{"compound": "tetragonal AlGa₄IrY", "space_group": "P4/mmm", "method": "r²SCAN", "unscreened plasma energy of free electrons [eV]": 5.10, "least unscreened plasma energy over polarisations [eV]": 4.39, "lowest plasmon [eV]": 15.08, "plasmonic quality −ε1/ε2 at 633 nm": 0.08, "sunlight absorbed by an opaque piece [%]": 41, "daylight through a 10 nm film [%]": 23}
{"compound": "Mg3PdCu2", "space_group": "P-3m1", "method": "r²SCAN", "unscreened plasma energy of free electrons [eV]": 7.92, "least unscreened plasma energy over polarisations [eV]": 7.71, "lowest plasmon [eV]": 8.87, "plasmonic quality −ε1/ε2 at 633 nm": 1.1, "sunlight absorbed by an opaque piece [%]": 19, "daylight through a 10 nm film [%]": 31}
{"compound": "rhombohedral Hf₄CuN₃", "space_group": "R3̄m", "method": "r²SCAN", "unscreened plasma energy of free electrons [eV]": 2.90, "least unscreened plasma energy over polarisations [eV]": 2.70, "lowest plasmon [eV]": 15.15, "plasmonic quality −ε1/ε2 at 633 nm": 0.54, "sunlight absorbed by an opaque piece [%]": 35, "daylight through a 10 nm film [%]": 29}
{"compound": "Ti4Mn3Au", "space_group": "P4/mmm", "method": "r²SCAN", "unscreened plasma energy of free electrons [eV]": 3.71, "lowest plasmon [eV]": 14.74, "sunlight absorbed by an opaque piece [%]": 42, "daylight through a 10 nm film [%]": 18, "width of hyperbolic range [eV]": 0.00, "mean interband ε2 from 800 to 2500 nm": 36}
{"compound": "orthorhombic Au₂Ag₅Cu", "space_group": "Pbam", "method": "r²SCAN", "unscreened plasma energy of free electrons [eV]": 8.09, "least unscreened plasma energy over polarisations [eV]": 7.87, "plasmonic quality −ε1/ε2 at 633 nm": 6.4, "sunlight absorbed by an opaque piece [%]": 15, "daylight through a 10 nm film [%]": 57, "width of hyperbolic range [eV]": 0.00}
{"compound": "hexagonal Cu₃Ti₂Si", "space_group": "P6₃/mmc", "method": "r²SCAN", "unscreened plasma energy of free electrons [eV]": 3.40, "least unscreened plasma energy over polarisations [eV]": 3.10, "lowest plasmon [eV]": 16.96, "sunlight absorbed by an opaque piece [%]": 42, "daylight through a 10 nm film [%]": 23, "width of hyperbolic range [eV]": 0.00}
{"compound": "tetragonal Al₃AgY", "space_group": "I4̄m2", "method": "r²SCAN", "unscreened plasma energy of free electrons [eV]": 4.16, "least unscreened plasma energy over polarisations [eV]": 3.36, "lowest plasmon [eV]": 13.70, "sunlight absorbed by an opaque piece [%]": 43, "daylight through a 10 nm film [%]": 19, "width of hyperbolic range [eV]": 0.00}
{"compound": "orthorhombic PdLa₂", "space_group": "Pnma", "method": "r²SCAN", "unscreened plasma energy of free electrons [eV]": 2.83, "least unscreened plasma energy over polarisations [eV]": 2.30, "lowest plasmon [eV]": 10.67, "plasmonic quality −ε1/ε2 at 633 nm": 0.45, "sunlight absorbed by an opaque piece [%]": 40, "daylight through a 10 nm film [%]": 31}
{"compound": "orthorhombic AlPtMg", "space_group": "Pnma", "method": "r²SCAN", "unscreened plasma energy of free electrons [eV]": 5.98, "least unscreened plasma energy over polarisations [eV]": 5.43, "lowest plasmon [eV]": 17.31, "plasmonic quality −ε1/ε2 at 633 nm": 1.1, "sunlight absorbed by an opaque piece [%]": 27, "daylight through a 10 nm film [%]": 33}
{"compound": "CoCu3Be4", "space_group": "P4/mmm", "method": "r²SCAN", "unscreened plasma energy of free electrons [eV]": 6.57, "least unscreened plasma energy over polarisations [eV]": 5.17, "lowest plasmon [eV]": 17.60, "plasmonic quality −ε1/ε2 at 633 nm": 1.2, "sunlight absorbed by an opaque piece [%]": 26, "daylight through a 10 nm film [%]": 32}
{"compound": "tetragonal Pd₁₂Mg₃Sc", "space_group": "P4/mmm", "method": "r²SCAN", "unscreened plasma energy of free electrons [eV]": 4.72, "least unscreened plasma energy over polarisations [eV]": 4.33, "sunlight absorbed by an opaque piece [%]": 36, "daylight through a 10 nm film [%]": 21, "width of hyperbolic range [eV]": 0.00, "mean interband ε2 from 800 to 2500 nm": 29}
{"compound": "orthorhombic Au₆Sr₅", "space_group": "Cmmm", "method": "r²SCAN", "unscreened plasma energy of free electrons [eV]": 3.64, "least unscreened plasma energy over polarisations [eV]": 2.85, "lowest plasmon [eV]": 7.47, "plasmonic quality −ε1/ε2 at 633 nm": 0.31, "sunlight absorbed by an opaque piece [%]": 46, "daylight through a 10 nm film [%]": 44}
{"compound": "tetragonal ZnAu₁₂Ag₃", "space_group": "P4/mmm", "method": "r²SCAN", "unscreened plasma energy of free electrons [eV]": 7.56, "least unscreened plasma energy over polarisations [eV]": 7.45, "plasmonic quality −ε1/ε2 at 633 nm": 4.8, "sunlight absorbed by an opaque piece [%]": 19, "daylight through a 10 nm film [%]": 60, "width of hyperbolic range [eV]": 0.00}
{"compound": "Pd2RhSb", "space_group": "P4/mmm", "method": "r²SCAN", "unscreened plasma energy of free electrons [eV]": 2.56, "least unscreened plasma energy over polarisations [eV]": 2.39, "lowest plasmon [eV]": 14.31, "sunlight absorbed by an opaque piece [%]": 38, "daylight through a 10 nm film [%]": 14, "width of hyperbolic range [eV]": 0.00}
{"compound": "orthorhombic CuRuMg₄La₂", "space_group": "Amm2", "method": "r²SCAN", "unscreened plasma energy of free electrons [eV]": 3.07, "least unscreened plasma energy over polarisations [eV]": 2.23, "lowest plasmon [eV]": 11.17, "plasmonic quality −ε1/ε2 at 633 nm": 0.27, "sunlight absorbed by an opaque piece [%]": 40, "daylight through a 10 nm film [%]": 27}
{"compound": "Ag2Al3", "space_group": "P-1", "method": "r²SCAN", "unscreened plasma energy of free electrons [eV]": 7.44, "least unscreened plasma energy over polarisations [eV]": 7.05, "lowest plasmon [eV]": 14.76, "plasmonic quality −ε1/ε2 at 633 nm": 1.3, "sunlight absorbed by an opaque piece [%]": 18, "daylight through a 10 nm film [%]": 18}
{"compound": "orthorhombic SnCu₃La₂", "space_group": "Fmmm", "method": "r²SCAN", "unscreened plasma energy of free electrons [eV]": 2.79, "least unscreened plasma energy over polarisations [eV]": 2.36, "lowest plasmon [eV]": 12.12, "plasmonic quality −ε1/ε2 at 633 nm": 0.30, "sunlight absorbed by an opaque piece [%]": 42, "daylight through a 10 nm film [%]": 36}
{"compound": "tetragonal In₅CoDy", "space_group": "P4/mmm", "method": "r²SCAN", "unscreened plasma energy of free electrons [eV]": 4.40, "least unscreened plasma energy over polarisations [eV]": 3.50, "lowest plasmon [eV]": 12.57, "sunlight absorbed by an opaque piece [%]": 39, "daylight through a 10 nm film [%]": 12, "width of hyperbolic range [eV]": 0.00}
{"compound": "trigonal Sn₂InMg₂Sr", "space_group": "P3̄m1", "method": "r²SCAN", "unscreened plasma energy of free electrons [eV]": 4.22, "least unscreened plasma energy over polarisations [eV]": 2.61, "lowest plasmon [eV]": 11.61, "plasmonic quality −ε1/ε2 at 633 nm": 0.16, "sunlight absorbed by an opaque piece [%]": 37, "daylight through a 10 nm film [%]": 15}
{"compound": "cubic Mn₇EuO₁₂", "space_group": "Im3̄", "method": "r2SCAN+U", "unscreened plasma energy of free electrons [eV]": 2.20, "least unscreened plasma energy over polarisations [eV]": 2.13, "sunlight absorbed by an opaque piece [%]": 69, "daylight through a 10 nm film [%]": 78, "mean interband ε2 from 800 to 2500 nm": 8.5}
{"compound": "Sc4Mg3Ru", "space_group": "P4/mmm", "method": "r²SCAN", "unscreened plasma energy of free electrons [eV]": 3.24, "least unscreened plasma energy over polarisations [eV]": 2.43, "lowest plasmon [eV]": 12.06, "plasmonic quality −ε1/ε2 at 633 nm": 0.22, "sunlight absorbed by an opaque piece [%]": 42, "daylight through a 10 nm film [%]": 31}
{"compound": "monoclinic Zn₇Au₂Pd₂", "space_group": "C2/m", "method": "r²SCAN", "unscreened plasma energy of free electrons [eV]": 6.35, "least unscreened plasma energy over polarisations [eV]": 5.36, "plasmonic quality −ε1/ε2 at 633 nm": 1.0, "sunlight absorbed by an opaque piece [%]": 26, "daylight through a 10 nm film [%]": 27, "width of hyperbolic range [eV]": 0.00}
{"compound": "tetragonal Zn₄AgLa₂Ge₃", "space_group": "P4̄m2", "method": "r²SCAN", "unscreened plasma energy of free electrons [eV]": 2.97, "least unscreened plasma energy over polarisations [eV]": 1.36, "lowest plasmon [eV]": 13.28, "sunlight absorbed by an opaque piece [%]": 44, "daylight through a 10 nm film [%]": 18, "width of hyperbolic range [eV]": 0.00}
{"compound": "Ca2RhIrGe4", "space_group": "Amm2", "method": "r²SCAN", "unscreened plasma energy of free electrons [eV]": 4.45, "least unscreened plasma energy over polarisations [eV]": 3.58, "lowest plasmon [eV]": 16.52, "plasmonic quality −ε1/ε2 at 633 nm": 0.02, "sunlight absorbed by an opaque piece [%]": 46, "daylight through a 10 nm film [%]": 37}
{"compound": "rhombohedral PtY₈P₃Se₄", "space_group": "R3̄m", "method": "r²SCAN", "unscreened plasma energy of free electrons [eV]": 1.99, "lowest plasmon [eV]": 16.23, "sunlight absorbed by an opaque piece [%]": 61, "daylight through a 10 nm film [%]": 65, "width of hyperbolic range [eV]": 0.00, "mean interband ε2 from 800 to 2500 nm": 18}
{"compound": "orthorhombic PtY₄Se₃", "space_group": "Cmmm", "method": "r²SCAN", "unscreened plasma energy of free electrons [eV]": 2.72, "least unscreened plasma energy over polarisations [eV]": 2.47, "lowest plasmon [eV]": 15.61, "sunlight absorbed by an opaque piece [%]": 58, "daylight through a 10 nm film [%]": 56, "width of hyperbolic range [eV]": 0.00}
{"compound": "rhombohedral Nb₃ZrCa₄N₈", "space_group": "R3̄m", "method": "r²SCAN", "unscreened plasma energy of free electrons [eV]": 4.27, "least unscreened plasma energy over polarisations [eV]": 3.41, "lowest plasmon [eV]": 1.62, "width of clear window above plasmon [eV]": 0.00, "sunlight absorbed by an opaque piece [%]": 57, "daylight through a 10 nm film [%]": 67}
{"compound": "cubic La₄AsS₃", "space_group": "Pm3̄m", "method": "r2SCAN+rVV10", "unscreened plasma energy of free electrons [eV]": 4.75, "lowest plasmon [eV]": 1.88, "width of clear window above plasmon [eV]": 0.00, "sunlight absorbed by an opaque piece [%]": 49, "daylight through a 10 nm film [%]": 74, "mean interband ε2 from 800 to 2500 nm": 2.4}
{"compound": "WRuPd", "space_group": "Cmcm", "method": "r²SCAN", "unscreened plasma energy of free electrons [eV]": 4.44, "least unscreened plasma energy over polarisations [eV]": 2.89, "lowest plasmon [eV]": 10.53, "sunlight absorbed by an opaque piece [%]": 36, "daylight through a 10 nm film [%]": 12, "width of hyperbolic range [eV]": 0.00}
{"compound": "orthorhombic Al₅PdCoSr", "space_group": "Imm2", "method": "r²SCAN", "unscreened plasma energy of free electrons [eV]": 4.41, "least unscreened plasma energy over polarisations [eV]": 3.62, "lowest plasmon [eV]": 14.50, "sunlight absorbed by an opaque piece [%]": 40, "daylight through a 10 nm film [%]": 28, "width of hyperbolic range [eV]": 0.00}
{"compound": "trigonal U₂PN₂", "space_group": "P3̄m1", "method": "r²SCAN", "unscreened plasma energy of free electrons [eV]": 1.11, "lowest plasmon [eV]": 14.99, "sunlight absorbed by an opaque piece [%]": 60, "daylight through a 10 nm film [%]": 30, "width of hyperbolic range [eV]": 0.00, "mean interband ε2 from 800 to 2500 nm": 14}
{"compound": "tetragonal IrBa₂N₂", "space_group": "I4/mmm", "method": "r²SCAN", "unscreened plasma energy of free electrons [eV]": 2.08, "least unscreened plasma energy over polarisations [eV]": 2.01, "sunlight absorbed by an opaque piece [%]": 74, "daylight through a 10 nm film [%]": 71, "mean interband ε2 from 800 to 2500 nm": 3.0}